Q: What does LAK on r2SCAN geometries give for an O atom (bonded to 1 In and 3 Zn; 2.98 Å from the defect) at an O vacancy holding two H (charge 0; as two H on metals; the missing O was bonded to 3 In; nearest metals In at 2.0 Å, In at 2.3 Å, In at 2.8 Å, Zn at 3.5 Å and Zn at 3.6 Å) in amorphous oxide of In and Zn in the atomic ratio 1:5 (remark: such values missed their lab check; a learned potential made the glass; the sign means little, as η is near 1)?
A: The ¹⁷O QCC (C_Q) is -1.68 MHz.

Task: estimate the HSE06 on r2SCAN geometries result for an O atom (bonded to 1 In, 1 Ga and 1 Zn; 3.09 Å from the defect) at an O vacancy (charge 0; the missing O was bonded to 1 In, 1 Ga and 2 Zn; nearest metals Ga at 1.7 Å, Zn at 1.7 Å, Zn at 1.9 Å, In at 2.8 Å and Ga at 3.5 Å) in In-Ga-Zn oxide (amorphous, 1:3:6 metal atomic ratio) (remark: such values missed their lab check; a learned potential made the glass; the sign means little, as η is near 1).
Answer: ¹⁷O QCC (C_Q) 4.47 MHz

Q: What does LAK on r2SCAN geometries give for an O atom (bonded to 4 In; 2.65 Å from the defect) at an O vacancy holding two H (charge 0; as two H on metals; the missing O was bonded to 4 In; nearest metals In at 2.1 Å, In at 2.2 Å, In at 2.3 Å, In at 2.3 Å and In at 3.4 Å) in In-Ga-Zn oxide (amorphous, 10:1:1 metal atomic ratio) (remark: such values missed their lab check; a learned potential made the glass)?
A: The ¹⁷O QCC (C_Q) is -1.48 MHz.

Q: What does r²SCAN give for an O atom (bonded to 4 In; 2.90 Å from the defect) at an O vacancy holding one H (charge +1; as H on metal; the missing O was bonded to 3 In; nearest metals In at 2.2 Å, In at 2.2 Å, In at 2.3 Å, In at 3.8 Å and In at 3.8 Å) in glassy In2O3 (remark: such values missed their lab check; a learned potential made the glass)?
A: The ¹⁷O QCC (C_Q) is -2.08 MHz and the asymmetry parameter η of the electric field gradient tensor is 0.17.

Q: What does LAK on r2SCAN geometries give for an O atom (bonded to 2 Ga and 2 Zn; 2.92 Å from the defect) at an O vacancy holding one H (charge -1; as H on metal; the missing O was bonded to 2 Ga and 1 Zn; nearest metals Ga at 1.7 Å, Ga at 1.9 Å, Zn at 2.4 Å, Ga at 2.6 Å and Ga at 3.7 Å) in amorphous In-Ga-Zn oxide (In:Ga:Zn = 2:1:1) (remark: such values missed their lab check; a learned potential made the glass; the structure isn't a minimum in HSE06; metals trap two of the electrons, and in HSE06 such forms are almost never as stable as charge +1)?
A: The ¹⁷O QCC (C_Q) is -3.35 MHz.

Q: What does LAK on r2SCAN geometries give for an O atom (bonded to 2 In and 2 Zn at 1.95 to 2.21 Å) in low-density a-InGaZnO4 model with ρ = 5.24 g·cm⁻³ (undefected host, quenched structure no. 4) (remark: such values missed their lab check; a learned potential made the glass)?
A: The ¹⁷O QCC (C_Q) is -1.97 MHz.

Q: What does HSE06 on r2SCAN geometries give for an O atom (bonded to 3 Ga; to 3 Ga and 1 Zn without the defect; 3.78 Å from the defect) at interstitial H (charge -1; as a hydroxyl; nearest metals Ga at 2.3 Å, Zn at 2.8 Å, Ga at 3.0 Å, Ga at 3.1 Å and Ga at 3.1 Å) in amorphous oxide of Ga and Zn in the atomic ratio 5:1 (remark: such values missed their lab check; a learned potential made the glass; metals trap two of the electrons, and in HSE06 such forms are almost never as stable as charge +1)?
A: The ¹⁷O QCC (C_Q) is 5.12 MHz.

Q: What does LAK on r2SCAN geometries give for an O atom (bonded to 2 In and 1 Ga; 2.92 Å from the defect) at an O vacancy (charge +2; the missing O was bonded to 2 In and 1 Ga; nearest metals In at 2.4 Å, Ga at 2.6 Å, Ga at 2.8 Å, In at 3.0 Å and Ga at 3.2 Å) in In-Ga-Zn oxide (amorphous, 1:2:1 metal atomic ratio) (remark: such values missed their lab check; a learned potential made the glass)?
A: The ¹⁷O QCC (C_Q) is 4.65 MHz.